Simulation summary

PBEsol gives InGa2N3 [#156] (on the lattice of InAl2N3) a mean nearest-neighbour (NN) spacing of 1.937 angstrom and an avg. NN distance at the Ga site (4 neighbors) of 1.945 angstrom.

rSCAN predicts that RbO3Cl [R3m] has a computed E_g^dir of 5.753 eV.

r2SCAN gives RuCuAl2 [#123] a directionally averaged resistivity–mean free path product of 12.13 10⁻¹⁶ Ω m², a basal-plane ρλ of 11.81 10⁻¹⁶ Ω m², a product of resistivity and electron mean free path along the c direction of 12.80 10⁻¹⁶ Ω m², a Poisson's ratio (Voigt–Reuss–Hill average) of 0.263, a polycrystalline longitudinal sound velocity of 6.624 km s⁻¹ and a v_t (polycrystal) of 3.755 km s⁻¹.

r2SCAN gives ScInN2 [#123] a formation energy of -1.0 eV/atom.